Computed values

* WPt3Cu2 (space group P4/mmm, No. 123): rMS-RPBEl density of states within about 0.2 eV of the Fermi energy 0.581 states/eV per atom
* La4IrPdTe2 (space group P2/m), neutral La vacancy (next to 1 Ir, 2 Pd and 3 Te), 32-atom cell: DFT-r2SCAN density of states within about 0.4 eV of the Fermi energy 0.603 states/eV per atom
* HfRu2Ge (space group Fm-3m, No. 225), (110) facet, 8.8 Å slab: HSE12s (remark: doubtful: it includes the strain energy of another functional's geometry) surface energy γ 2.5 J/m²
* NbCoGe (space group Pnma), (010) surface, 3.7 Å film: DFT-PBEsol WF 4.6 eV
* 4Hc-tantalum(IV) selenide: r2SCAN+D3(BJ) density of states within about 0.4 eV of the Fermi energy 0.636 states/eV per atom
* Li2PdI6 (space group P-31m, No. 162), ultrathin sheet, 2-layer slab: rVV10 ionisation energy 6.1 eV
* Zn7S5SeTe (space group R3m, No. 160), neutral Se on the S site (Se_S) (site 1 of 5), pure-element reservoirs, 42-atom supercell: DFT-HSE06 (remark: doubtful: it includes the strain energy of another functional's geometry) formation energy E_f 0.2 eV
* RuRhPt2Al4 (space group P4mm, No. 99): DFT (LDA) density of states within about 0.4 eV of the Fermi energy 0.294 states/eV per atom
* Ba2Al3 (space group P-1, No. 2): HISS density of states within about 0.4 eV of the Fermi energy 0.456 states/eV per atom
* Pt2Si3 (space group P63/mmc), Re substituting for Si (4-fold site), 1 in 18: PET-OMat-S (machine-learned potential) energy of substitution 2.9 eV
* MnFe (space group P-6m2), (11-20) surface, 6.1 Å film: N12 (remark: doubtful) WF 3.7 eV
* CuCoNiS4 (space group Imma, No. 74), neutral Co on the Ni site (Co_Ni), pure-element reservoirs, 28-atom supercell: MACE-MPA-0 (machine-learned potential) formation energy E_f -0.3 eV
* Ta2V2C3 (space group P-1): DFT-r2SCAN density of states within about 0.4 eV of the Fermi energy 0.473 states/eV per atom
* TiNi4Al5 (space group P4/mmm, No. 123), (110) facet, 8.0 Å slab: HSE12s density of states within about 0.2 eV of the Fermi energy 0.366 states/eV per atom
* PtPd4AgAu3 (space group Imm2, No. 44): DFT-PBEsol density of states within about 0.4 eV of the Fermi energy 0.865 states/eV per atom, enthalpy of mixing ΔH_mix from the I4/mmm end members PtPd4Ag4 and PtPd4Au4 -7.052 meV/atom
* CuAsSe (space group Pnma, No. 62): PET-OMAD-S (machine-learned potential) formation energy from the elements -0.1 eV/atom
* IrIn2 (space group I4/mcm, No. 140): PET-OMat-S (machine-learned potential) modulus of rigidity (Hill average) 41.13 GPa, VRH-averaged elastic modulus E 106.7 GPa, elastic stiffness c11 126.5 GPa, elastic stiffness c12 78.44 GPa, elastic stiffness c13 45.66 GPa, elastic stiffness c33 197.7 GPa
* Y8AsP3Te4 (space group R-3m, No. 166), Lu incorporated on the Y sublattice (Lu_Y) (next to 1 As, 2 P and 3 Te), 1 of 16 replaced: DFT-r2SCAN cell parameter a 8.271 angstrom, lattice constant c 21.15 angstrom, mean dopant-site bond length (CN = 6) 2.941 angstrom, lattice volume change on a per-atom basis -0.447 %
* ZrNbW4 (space group F-43m, No. 216), neutral W-site vacancy (V_W), pure-element reservoirs, 24-atom supercell: DFT (LDA) (remark: doubtful: it includes the strain energy of another functional's geometry) formation energy E_f 3.9 eV
* NbCo6Al5 (space group Cmmm), (010) surface, 12.2 Å film: DFT-PBEsol WF 5.0 eV
* AlInB8P6Sb4 (space group Pm, No. 6): rev-vdW-DF2 photon energy at which the absorption coefficient reaches 10 μm⁻¹ 2.475 eV, R at 589 nm 35.19 %, real part of the complex refractive index at 589 nm 3.905, extinction coefficient k at 589 nm 0.201, real part of the complex refractive index at 193 nm 1.678, extinction coefficient k at 193 nm 2.953
* VSn2S5Se (space group Cm, No. 8): rVV10 (remark: doubtful: the smearing may have much effect on the result) net spin moment 0.1 μB/atom
* AuAg5 (space group P4/mmm, No. 123), (110) facet, 4.1 Å slab: TM density of states within about 0.2 eV of the Fermi energy 0.279 states/eV per atom
* Y5Zr3N8 (space group R-3m, No. 166), neutral N-site vacancy (V_N) (next to 4 Y and 2 Zr), pure-element reservoirs, 32-atom supercell: r2SCAN+D3(BJ)-ATM formation energy E_f 4.5 eV